Computed values

Within HSE, rhombohedral barium calcium carbonate (No. 160) is found to have a calculated VBM–CBM gap of 5.97 eV.
Within HSE, monoclinic lanthanum ditelluride (No. 14) is found to have a calculated VBM–CBM gap of 0.00 eV.